DFT results

compound  symmetry  theory  result  experiment
LaGaN2  I-42d  DFT-r2SCAN  electron band mass 0.66 m_e  -
tin antimonide  R3m  r2SCAN+rVV10  calculated density 6.96 g/cm³; energy above the convex hull of competing phases 34 meV atom⁻¹; cohesive energy per atom 3.11 eV atom⁻¹; DOS at the Fermi level 0.46 per eV per atom  SnSb (phase not stated): density 6.94 g/cm³